DFT results

Q: What does DFT (PBEsol) give for a (100)-oriented surface of monoclinic Y2O3 (film thickness 18.2 Å)?
A: The average nearest-neighbor distance ⟨dNN⟩ is 2.213 Å, the film thickness measured between the outermost atomic centers is 17.05 Å and the shortest interatomic distance is 2.159 Å.

Task: estimate the HSE06@PBE result for a free-standing 2D crystal of AlSe (space group C2/m) (layer count 5).
Answer: calculated bandgap energy 2.0 eV

Task: estimate the PBE+D3(BJ) result for a free-standing 2D crystal of MoSeTe (space group P63mc) (layer count 4).
Answer: cleaving energy 0.7 J m⁻²

Task: estimate the DFT (PBEsol) result for a (110)-oriented surface of tetragonal AgInS2 (film thickness 8.2 Å).
Answer: calculated bandgap energy 1.2 eV
When bulk AgInS2 (chalcopyrite, I-42d) is measured, the band gap is 1.87 eV (300 K).

Task: estimate the rev-vdW-DF2 result for Pt substituting for Ru in Heusler TiRu2Al (space group Fm-3m) (1 in 16) (remark: doubtful).
Answer: electronic DOS in a window of about ±0.4 eV centered on the Fermi energy 0.601 states/eV per atom

Q: What does DFT (PBEsol) give for MnRuP2 (space group P21/m) (remark: without LO-TO splitting)?
A: The top zone-centre optical mode is 456 cm^-1.

Task: estimate the DFT (PBEsol) result for a cadmium-for-aluminum substitution in AlBN2 (space group Pmc21) (site fraction 1/8) (remark: doubtful: the moment doesn't fit the electron count, so bands are partly filled on this k-mesh).
Answer: total magnetization of the cell 0.883 μB and largest on-site spin moment 0.141 μB

Task: estimate the DFT (PBEsol) result for the (001) surface of HfTiO4 (space group P21) (10.1 Å film).
Answer: E_vac − E_VBM 4.5 eV